First-principles data

When the (110) HfIr₅Al₄ surface [P4/mmm, #123] (4.2 Å slab) is calculated with r2SCAN meta-GGA, the γ_surf is 2.41 J m⁻².
We ran HSE06 hybrid DFT on the (10-11) surface of Au3Ag3Ga [P63/m] (7.6 Å film) (remark: doubtful: it includes the strain energy of another functional's geometry) and found that its γ_surf is 1.04 J m⁻².
When the (100) Ti₂RuCoSi₂ surface [Pmn2₁, #31] (3.8 Å slab) is calculated with PET-OMat-S (machine-learned potential), the γ_surf is 2.20 J m⁻².
We ran HISS on the (101̄0) Sc₂Zr₃N₄ surface [P3̄m1, #164] (11.1 Å slab) (remark: doubtful: it includes the strain energy of another functional's geometry) and found that its γ_surf is 2.67 J m⁻².
When the (0001) surface of RhPd2In6 [P-3m1] (10.8 Å film) is calculated with DFT (PBEsol), the γ_surf is 0.85 J m⁻².
We ran r2SCAN meta-GGA on the (101̄0) wurtzite cadmium selenide surface (3.7 Å slab) and found that its γ_surf is 0.29 J m⁻².
We ran HSEsol on the (110) thortveitite-type scandium pyrogermanate surface (10.3 Å slab) (remark: doubtful: it includes the strain energy of another functional's geometry) and found that its γ_surf is 1.01 J m⁻².
We ran DFT (PBEsol) on the (100) BaSiTe₃ surface [P1̄, #2] (22.6 Å slab) and found that its γ_surf is 0.13 J m⁻².
When the (010) surface of ZnTe [Pmmn] (19.8 Å film) is calculated with DFT (PBEsol), the γ_surf is 0.18 J m⁻². Experimentally, ZnTe (F-43m) has a surface energy of 0.56 J/m² ((110) face, fracture energy, fracture experiments).
We ran MEAM (force field) on the (100) MoPt₂ surface [Immm, #71] (8.2 Å slab) and found that its γ_surf is 2.58 J m⁻².
We ran HSE06 hybrid DFT on the (110) SrCa₂Al surface [P4mm, #99] (10.9 Å slab) (remark: doubtful: it includes the strain energy of another functional's geometry) and found that its γ_surf is 0.51 J m⁻².
We ran r2SCAN meta-GGA on the (11-20) surface of RuCo2Ni2Al5 [Cm] (8.1 Å film) and found that its γ_surf is 2.13 J m⁻².
We ran DFT-LDA on the (010) surface of Rh5Si3 [Pbam] (5.1 Å film) (remark: doubtful: it includes the strain energy of another functional's geometry) and found that its γ_surf is 2.61 J m⁻².
When the (11-20) surface of TaNbW4 [P-3m1] (9.0 Å film) is calculated with MACE-MPA-0 (machine-learned potential), the γ_surf is 2.96 J m⁻².
When the (001) surface of Zr2VMnGe2 [P-4m2] (21.2 Å film) is calculated with DFT (PBEsol) (remark: doubtful), the γ_surf is 2.00 J m⁻².
When the (100) bismuth trifluoride surface [Pnma, #62] (16.3 Å slab) is calculated with r2SCAN+D4, the γ_surf is 0.66 J m⁻².